According to DFT-LDA, a (101̄0) slab of hexagonal Co₃Ni in P6₃/mmc (film thickness 8.5 Å) (remark: doubtful: it includes the strain energy of another functional's geometry) has a specific surface energy of 3.16 J m⁻².